orthorhombic Zn₅Pd₆Sb [#65]
functional: r²SCAN
field gradient Vzz (Sb): -3.71 ×10²¹ V/m²
field gradient's asymmetry (Sb): 0.77
quadrupole coupling size (Sb): 48.7 MHz
highest NQR line (Sb): 13.4 MHz

rhombohedral Ac₃YRb₄O₈ [#166]
functional: r²SCAN
field gradient Vzz (Y): 6.65 ×10²¹ V/m²
field gradient's asymmetry (Y): 0.00
field gradient Vzz (Ac): 51.1 ×10²¹ V/m²
field gradient's asymmetry (Ac): 0.39

CH3CeO7S [P43]
functional: r²SCAN+U
field gradient Vzz (C): 4.44 ×10²¹ V/m²
field gradient's asymmetry (C): 0.55
field gradient Vzz (S): 0.78 ×10²¹ V/m²
field gradient's asymmetry (S): 0.72
quadrupole coupling size (S): 1.30 MHz
highest NQR line (S): 0.705 MHz

tetragonal ZnPt₁₂Ni₃ [#123]
functional: r²SCAN
field gradient Vzz (Zn): 0.08 ×10²¹ V/m²
field gradient's asymmetry (Zn): 0.00
quadrupole coupling size (Zn): 0.237 MHz
highest NQR line (Zn): 0.071 MHz

Sr3Ca5Zn2 [P4/mbm]
functional: r²SCAN
field gradient Vzz (Zn): 0.49 ×10²¹ V/m²
field gradient's asymmetry (Zn): 0.71
quadrupole coupling size (Zn): 1.46 MHz
highest NQR line (Zn): 0.405 MHz

tetragonal IrRhRbSb₂ [#119]
functional: r²SCAN+rVV10
field gradient Vzz (Sb): -9.96 ×10²¹ V/m²
field gradient's asymmetry (Sb): 0.12
quadrupole coupling size (Sb): 131 MHz
highest NQR line (Sb): 39.1 MHz

tetragonal PbNa₂P₄O₁₂ [#125]
functional: r²SCAN
field gradient Vzz (Na): 1.73 ×10²¹ V/m²
field gradient's asymmetry (Na): 0.86
quadrupole coupling size (Na): 4.36 MHz
highest NQR line (Na): 2.43 MHz
field gradient Vzz (Pb): 1.80 ×10²¹ V/m²
field gradient's asymmetry (Pb): 0.00

tetragonal NbTi₄C₄ [#87]
functional: r²SCAN
field gradient Vzz (Ti): 2.50 ×10²¹ V/m²
field gradient's asymmetry (Ti): 0.42
quadrupole coupling size (Ti): 15.0 MHz
highest NQR line (Ti): 3.15 MHz
field gradient Vzz (Nb): 23.8 ×10²¹ V/m²
field gradient's asymmetry (Nb): 0.00

Y6CTe2 [P21/c]
functional: r²SCAN+rVV10
field gradient Vzz (C): -0.69 ×10²¹ V/m²
field gradient's asymmetry (C): 0.76
field gradient Vzz (Te): -6.73 ×10²¹ V/m²
field gradient's asymmetry (Te): 0.02

orthorhombic PdNiSrO₄ [#74]
functional: r²SCAN+U
field gradient Vzz (Sr): -9.27 ×10²¹ V/m²
field gradient's asymmetry (Sr): 0.27
quadrupole coupling size (Sr): 68.3 MHz
highest NQR line (Sr): 11.3 MHz
field gradient Vzz (Ni): 7.57 ×10²¹ V/m²
field gradient's asymmetry (Ni): 0.05

TiCuAu4 [Pmmm]
functional: r²SCAN
field gradient Vzz (Ti): -1.86 ×10²¹ V/m²
field gradient's asymmetry (Ti): 0.29
quadrupole coupling size (Ti): 11.1 MHz
highest NQR line (Ti): 2.36 MHz
field gradient Vzz (Cu): 0.79 ×10²¹ V/m²
field gradient's asymmetry (Cu): 0.03

rhombohedral Bi₂PtCs₅ [#166]
functional: r²SCAN+rVV10
field gradient Vzz (Bi): -13.0 ×10²¹ V/m²
field gradient's asymmetry (Bi): 0.00
quadrupole coupling size (Bi): 133 MHz
highest NQR line (Bi): 22.1 MHz

marrite (PbAgAsS₃)
functional: r²SCAN
field gradient Vzz (Ag): -11.0 ×10²¹ V/m²
field gradient's asymmetry (Ag): 0.59
field gradient Vzz (Pb): -9.08 ×10²¹ V/m²
field gradient's asymmetry (Pb): 0.88
field gradient Vzz (As): -18.4 ×10²¹ V/m²
field gradient's asymmetry (As): 0.16

monoclinic NbNaO₂F₂ [#14]
functional: r²SCAN
field gradient Vzz (Na): -0.66 ×10²¹ V/m²
field gradient's asymmetry (Na): 0.58
quadrupole coupling size (Na): 1.65 MHz
highest NQR line (Na): 0.868 MHz
field gradient Vzz (Nb): -4.94 ×10²¹ V/m²
field gradient's asymmetry (Nb): 0.76

monoclinic Np₂U₃P₂ [#12]
functional: r²SCAN
field gradient Vzz (P): 2.53 ×10²¹ V/m²
field gradient's asymmetry (P): 0.57

C15 Ni₂La [#227]
functional: r²SCAN
field gradient Vzz (La): 0.00 ×10²¹ V/m²
field gradient Vzz (Ni): -3.01 ×10²¹ V/m²
field gradient's asymmetry (Ni): 0.00
quadrupole coupling size (Ni): 11.8 MHz
highest NQR line (Ni): 5.89 MHz

ZnCoI4 [I41/a]
functional: r²SCAN+U+rVV10
field gradient Vzz (Zn): -0.098 ×10²¹ V/m²
field gradient's asymmetry (Zn): 0.04
quadrupole coupling size (Zn): 0.290 MHz
highest NQR line (Zn): 0.087 MHz
field gradient Vzz (Co): -0.31 ×10²¹ V/m²
field gradient's asymmetry (Co): 0.03

CoIn2IO8 [Cmmm]
functional: r²SCAN
field gradient Vzz (Co): -3.23 ×10²¹ V/m²
field gradient's asymmetry (Co): 0.10
quadrupole coupling size (Co): 32.8 MHz
highest NQR line (Co): 7.03 MHz
field gradient Vzz (In): 8.07 ×10²¹ V/m²
field gradient's asymmetry (In): 0.41

monoclinic ordered Na₀.₇₅Li₀.₂₅AgF₂ [#12]
functional: r²SCAN
field gradient Vzz (Li): -0.062 ×10²¹ V/m²
field gradient's asymmetry (Li): 0.25
quadrupole coupling size (Li): 0.060 MHz
highest NQR line (Li): 0.030 MHz

tetragonal Rb₂Cs₃Cl₃F₂ [#139]
functional: r²SCAN+rVV10
field gradient Vzz (Rb): 7.72 ×10²¹ V/m²
field gradient's asymmetry (Rb): 0.00
quadrupole coupling size (Rb): 24.9 MHz
highest NQR line (Rb): 12.5 MHz
field gradient Vzz (F): -0.20 ×10²¹ V/m²
field gradient's asymmetry (F): 0.00

BaRhSn [C2/m]
functional: r²SCAN
field gradient Vzz (Sn): 19.0 ×10²¹ V/m²
field gradient's asymmetry (Sn): 0.91

orthorhombic BaLiGe₂ [#62]
functional: r²SCAN
field gradient Vzz (Li): 0.09 ×10²¹ V/m²
field gradient's asymmetry (Li): 0.04
quadrupole coupling size (Li): 0.082 MHz
highest NQR line (Li): 0.041 MHz
field gradient Vzz (Ba): -4.00 ×10²¹ V/m²
field gradient's asymmetry (Ba): 0.31

trigonal In₂Rh₂Zr [#164]
functional: r²SCAN
field gradient Vzz (Zr): 13.7 ×10²¹ V/m²
field gradient's asymmetry (Zr): 0.00
quadrupole coupling size (Zr): 58.2 MHz
highest NQR line (Zr): 17.5 MHz
field gradient Vzz (Rh): -0.30 ×10²¹ V/m²
field gradient's asymmetry (Rh): 0.00

tetragonal ordered Sr₀.₂₅Ca₀.₇₅Ag [#123]
functional: r²SCAN
field gradient Vzz (Ag): 1.45 ×10²¹ V/m²
field gradient's asymmetry (Ag): 0.71

NaCu2TaS4 [Ama2]
functional: r²SCAN
field gradient Vzz (Na): 0.179 ×10²¹ V/m²
field gradient's asymmetry (Na): 0.44
quadrupole coupling size (Na): 0.450 MHz
highest NQR line (Na): 0.232 MHz
field gradient Vzz (Ta): -10.1 ×10²¹ V/m²
field gradient's asymmetry (Ta): 0.19

trigonal FeAcTeO₆ [#163]
functional: r²SCAN+U
field gradient Vzz (Fe): 2.01 ×10²¹ V/m²
field gradient's asymmetry (Fe): 0.01
field gradient Vzz (Ac): -23.2 ×10²¹ V/m²
field gradient's asymmetry (Ac): 0.00
field gradient Vzz (Te): 0.84 ×10²¹ V/m²
field gradient's asymmetry (Te): 0.00

rhombohedral Pd₃K₃As₂ [#166]
functional: r²SCAN+rVV10
field gradient Vzz (As): -5.78 ×10²¹ V/m²
field gradient's asymmetry (As): 0.00
quadrupole coupling size (As): 43.5 MHz
highest NQR line (As): 21.7 MHz

orthorhombic Ga₂Sr₅F₁₆ [#68]
functional: r²SCAN
field gradient Vzz (Ga): -1.61 ×10²¹ V/m²
field gradient's asymmetry (Ga): 0.98
quadrupole coupling size (Ga): 6.65 MHz
highest NQR line (Ga): 3.82 MHz

orthorhombic CaW₂O₁₀P₂ [#70]
functional: r²SCAN+U
field gradient Vzz (Ca): -1.05 ×10²¹ V/m²
field gradient's asymmetry (Ca): 0.91
quadrupole coupling size (Ca): 1.04 MHz
highest NQR line (Ca): 0.203 MHz
field gradient Vzz (W): -66.1 ×10²¹ V/m²
field gradient's asymmetry (W): 0.27

rhombohedral PtY₈Sb₃Te₄ [#166]
functional: r²SCAN+rVV10
field gradient Vzz (Sb): 1.87 ×10²¹ V/m²
field gradient's asymmetry (Sb): 0.30
quadrupole coupling size (Sb): 24.5 MHz
highest NQR line (Sb): 7.22 MHz

monoclinic SnLiNaAs₂ [#12]
functional: r²SCAN+rVV10
field gradient Vzz (Na): -1.45 ×10²¹ V/m²
field gradient's asymmetry (Na): 0.55
quadrupole coupling size (Na): 3.63 MHz
highest NQR line (Na): 1.91 MHz
field gradient Vzz (Li): 0.085 ×10²¹ V/m²
field gradient's asymmetry (Li): 0.97

monoclinic ReBa₂LiN₄ [#11]
functional: r²SCAN
field gradient Vzz (Li): 0.35 ×10²¹ V/m²
field gradient's asymmetry (Li): 0.10
quadrupole coupling size (Li): 0.337 MHz
highest NQR line (Li): 0.169 MHz
field gradient Vzz (Re): 3.25 ×10²¹ V/m²
field gradient's asymmetry (Re): 0.59